PBE0-D3(BJ)//ωB97X-D3(BJ) gives the prereaction adduct in the vapor-phase silylation GaF3 + SiH4 → Ga(SiH3)F2 + HF (singlet) (remark: not checked against measurements) a relative enthalpy at 298 K (vs. separated reactants) of -31.8 kJ mol⁻¹.

DD-r2SCAN gives an oxygen vacancy in m-HfO2 (on the O site with 4 Hf neighbours at a mean 2.20 Å, net spin 0 μB at charge 0 and 1 μB at charge -1) (remark: such values missed their lab check) a vertical defect-to-conduction-band transition energy, initial charge -1 of 1.60 eV.

r²SCAN gives an O atom (bonded to 2 In and 1 Ga; 2.74 Å from the defect) at interstitial H (charge -1; as H on metal; nearest metals In at 1.8 Å, In at 2.1 Å, Zn at 2.9 Å, In at 3.4 Å and In at 3.5 Å) in low-density amorphous InGaZnO4 (5.53 g/cm³) (remark: not checked against measurements; a learned potential made the glass; usually not the lowest form at this charge; without the cell's charged background, about 0.2 eV higher per unit of positive charge; with the core hole its sign may differ) an initial-state O 1s binding energy relative to the average for oxygen in the defect-free film of -0.49 eV and an initial-state contribution to the O 1s binding energy shift, referenced to the same atom with no defect present of -0.25 eV.

GGA-PBEsol gives a Ru vacancy in a stack of amorphous HfO2 between Ru(0001) electrodes (4.2 Å inside the electrode from interface 1, at a site bonded to 12 Ru, 10.5×10¹³ per cm²) (remark: one site in one model; only its sign was checked against measurements) a change in electron barrier height, ΔΦ_B,n (positive = higher EWF) of -0.03 eV.